Simulation summary

## α-Al₂O₃ (space group R-3c), vacancy-C pair (V_Al–C_Al), charge -2, atom: C with 3 O at 1.29 Å, part of the defect
r²SCAN ΔSCF results
remark: such values missed their lab check
initial-state contribution to the C 1s core-level shift relative to substitutional C on the Al site in charge state +1: -1.05 eV

## SiO₂ on the polar planes of SiC (4H polytype, model 4), C atom (bonded to 1 C at 1.57 Å and 3 Si at 1.94 to 1.95 Å; 1.7 Å from the defect's centre; 3.2 Å into the 4H-SiC from the interface at the C face (000-1) of 4H-SiC) at a Si vacancy (charge +1; spin moment 1 μB; 3.9 Å into the 4H-SiC from the interface at the C face (000-1) of 4H-SiC) in a stack
PBEsol ΔSCF on HSE06 geometries results
remark: atoms' shifts narrowly missed their lab check; one small model of the interface; atoms move off their sites
initial-state contribution to the C 1s core-level shift relative to the same atom without the defect: 1.08 eV
final-state (screening) contribution to the C 1s binding energy shift relative to the same atom in the defect-free structure: -0.09 eV

## bare NiAl(110), C atom (bonded to H, O and 2 C) of intact adsorbed iPrOH, coverage 1.08 per nm²
r²SCAN ΔSCF on r²SCAN+rVV10 geometries results
remark: not checked against measurements
initial-state part of the C 1s shift (relative to C bonded to H, O and 2 C in gaseous iPrOH, after adding the adsorbate-free surface's work function): 1.73 eV

## Ru(0001)-(2×2) with 0.25 ML of O in hcp sites, C atom (bonded to 3 H and C; one of 3 alike) of intact adsorbed NEt3, adsorbed at a surface density of 0.99 × 10¹⁴ per cm²
r²SCAN ΔSCF on r²SCAN+rVV10 geometries results
remark: not checked against measurements
initial-state part of the C 1s shift (relative to C bonded to 3 H and C in gaseous NEt3, after adding the adsorbate-free surface's work function): 1.21 eV